Compound; Functional; Remark; Result
Nb(110) contact on KMnF₃(110); r²SCAN+rVV10 with HSE06 band edges; this method failed a lab check: a barrier's change between two metals on one substrate; "Schottky barrier Φn 1.49 eV; Schottky barrier Φp 3.59 eV"
cubic HfO₂(110)/body-centered cubic W(110) interface; r²SCAN+rVV10; "an idealized interface; this method failed its lab check"; "inverse interface capacitance 1/Ci (ions frozen) -1.2 m²/F; clamped-ion EOT penalty -0.4 Å"
vertical GaS/MoₓW₁₋ₓSe₂ (x = 0.25) heterostructure of monolayers; r²SCAN+rVV10; -; "binding energy between the layers 14.83 meV/Å²; interface spacing 3.525 Å; interface dipole (ID) -0.024 eV"
graphite contact to h-BN monolayer; r²SCAN+rVV10 with HSE06 band edges; -; "Schottky barrier Φn 3.444 eV; Schottky barrier Φp 2.177 eV"
Pmmn Cu3Sn(001) on P-3m1 SnSe2(0001); r²SCAN+rVV10 with HSE06 band edges; this method failed a lab check: a barrier's change between two metals on one substrate; "Schottky barrier Φn 0.14 eV; Schottky barrier Φp 1.13 eV"
AlHf–a-SiO₂ interface; r²SCAN; a learned potential made the glass; "effective work function 3.932 eV; vacuum work function of the separated metal slab 3.861 eV"
NbSe₂(0001)/InGaP₂(100) [zincblende (110)] interface; r²SCAN+rVV10; -; "minimum interfacial distance 2.72 Å; dipole-induced potential shift at the interface 0.77 eV"
In–a-ZrO₂ interface; r²SCAN; a learned potential made the glass; "vacuum work function of the separated metal slab 3.930 eV; unrelaxed interfacial separation energy per unit area 0.349 J m-2"